First-principles data

crystal & space group & system & functional & result \\
\hline
BaBi2HfO6 & R3 & [0001], [1-100] shear strain component = +2.25% & r2SCAN+rVV10 & computed smallest direct gap 3.449 eV \\
SrZrSO6 & P312 & - & r²SCAN & computed smallest direct gap 2.855 eV \\
W3S2Se2Te2 & P3m1 & at a pressure of 0.5 GPa & r2SCAN+D3(BJ) & computed smallest direct gap 1.551 eV \\
Ag3CuSe2 & R32 & - & HSE06 & computed smallest direct gap 0.891 eV \\
SrAu2SiS4 & I222 & - & AM05 & computed smallest direct gap 1.959 eV \\
CsLiTeBr4Cl2 & C2 & at a pressure of 2 GPa & sX-LDA & computed smallest direct gap 3.017 eV \\
Sn3Ge2Si7 & P3m1 & ε_biax = +1% in the (11-20) plane & HISS+SOC & computed smallest direct gap 0.825 eV \\
HfPtS4 & P-3m1 & lattice parameters set to TiPtS4 values & LDA & computed smallest direct gap 1.117 eV \\
C10H10Br2N2 & P-1 & - & HSE06+D3(BJ) & computed smallest direct gap 2.267 eV; hole mass (harmonic mean over directions) 3.783 m_e \\
WO2 & R3m & - & rev-vdW-DF2 & computed smallest direct gap 1.496 eV \\
Cd2Be3Se5 & I-4m2 & - & r²SCAN & computed smallest direct gap 2.263 eV \\
RbCdBiBr6 & P312 & lattice parameters set to CsCdBiBr6 values & HSE06 & computed smallest direct gap 4.487 eV; shear modulus (Hill average) 3.56 GPa; Young's modulus (Hill average) 9.26 GPa; elastic constant C11 19.68 GPa; elastic constant C12 9.02 GPa; elastic constant C13 4.08 GPa \\
SnGeO4 & I-4 & - & CAM-B3LYP & computed smallest direct gap 7.934 eV; median energy of the optical transitions 14.84 eV \\
Ge3Cl2Br4 & P-3m1 & biaxially strained by +3.6% in the (0001) plane, cell otherwise fixed & HSE06 & computed smallest direct gap 3.232 eV \\
Sc2Al3BN6 & R3 & - & LC-ωPBE & computed smallest direct gap 9.971 eV \\
Ca2Si3O8 & C2/m & ε_biax = +1% in the (001) plane & B3PW91 & computed smallest direct gap 6.871 eV; median energy of the optical transitions 14.82 eV \\